We ran r2SCAN+rVV10 on orthorhombic Y$_2$Ca$_2$S$_5$ [Cmcm] (remark: the crystal is unstable) and found that its energy to give off solid S is 2.27 eV per S atom.
We ran DFT-r2SCAN on LuAcS3 [Cmcm] (remark: the crystal is unstable) and found that its energy to give off solid S is 3.51 eV per S atom.
When CdIn2S4 [Fd-3m] is calculated with DFT-r2SCAN, the energy to give off solid S is 1.26 eV per S atom and the mass that the first step gives off as S is 6.8 %.
We ran DFT-r2SCAN on tetragonal ordered In$_{0.5}$Al$_{0.5}$S [I4/mcm] (remark: the crystal is unstable) and found that its energy to give off solid S is 1.23 eV per S atom.
When monoclinic ZrLa$_2$S$_5$ [C2/c] is calculated with DFT-r2SCAN (remark: the crystal is unstable), the energy to give off solid S is 1.65 eV per S atom.
We ran r2SCAN+rVV10 on orthorhombic Lu$_2$Ba$_2$S$_5$ [Cmcm] (remark: the crystal is unstable) and found that its energy to give off solid S is 3.05 eV per S atom.
When Ca2Lu2S5 [Amm2] is calculated with r2SCAN+rVV10 (remark: the crystal is unstable), the energy to give off solid S is 2.21 eV per S atom.
We ran r2SCAN+rVV10 on Tl2ZrSnS4 (thallium zirconium tin sulfide) [#15] (remark: the crystal is unstable) and found that its energy to give off solid S is 1.00 eV per S atom.